Within r2SCAN+rVV10, tetragonal Ba4Se3Br in No. 139 is found to have a rigidity modulus of 21 GPa and a Young's modulus of 54 GPa. Within r2SCAN+rVV10, Mg3CdSe4 in P-43m is found to have a rigidity modulus of 16 GPa and a Young's modulus of 44 GPa. Within r2SCAN+rVV10, triclinic ordered SnSe0.25S0.75 in No. 2 is found to have a rigidity modulus of 21 GPa and a Young's modulus of 52 GPa. Hf3AlC in Cmcm was studied in DFT (r2SCAN), where its rigidity modulus equals 109 GPa and its Young's modulus equals 264 GPa. rhombohedral SrSn3S4 (strontium tin sulfide) in No. 160 was studied in DFT (r2SCAN), where its rigidity modulus equals 7 GPa and its Young's modulus equals 20 GPa. Within DFT (r2SCAN), triclinic Li3AlMo2O14As2 in No. 2 is found to have a rigidity modulus of 48 GPa and a Young's modulus of 122 GPa. Within r2SCAN+rVV10, tetragonal Ga3AgAs2Se2 in No. 115 is found to have a rigidity modulus of 27 GPa and a Young's modulus of 72 GPa. Within DFT (r2SCAN), orthorhombic CaTm2O4 (calcium thulium oxide) in No. 62 is found to have a rigidity modulus of 74 GPa and a Young's modulus of 185 GPa. rhombohedral Li-Ba-Ir compound LiBa2Ir in No. 160 was studied in r2SCAN+rVV10, where its rigidity modulus equals 7 GPa and its Young's modulus equals 19 GPa. monoclinic Ca4SbBr5 in No. 12 was studied in r2SCAN+rVV10, where its rigidity modulus equals 13 GPa and its Young's modulus equals 34 GPa. Within r2SCAN+D4, monoclinic ordered Bi2Te2.5S0.5 in No. 8 is found to have a rigidity modulus of 17 GPa and a Young's modulus of 41 GPa. tetragonal TaNb4Sb4 (tantalum niobium antimonide) in No. 87 was studied in r2SCAN+rVV10, where its rigidity modulus equals 60 GPa and its Young's modulus equals 153 GPa. CaAuGa in Pnma was studied in r2SCAN+rVV10, where its rigidity modulus equals 31 GPa and its Young's modulus equals 82 GPa. Within DFT (r2SCAN), hexagonal GeNb3S6 in No. 193 is found to have a rigidity modulus of 50 GPa and a Young's modulus of 121 GPa. cubic Sc3Al5O12 (scandium aluminum oxide) in No. 230 was studied in DFT (r2SCAN), where its rigidity modulus equals 112 GPa and its Young's modulus equals 282 GPa. Within r2SCAN+rVV10, rhombohedral Dy-Mg compound Dy3Mg8 in No. 166 is found to have a rigidity modulus of 29 GPa and a Young's modulus of 71 GPa.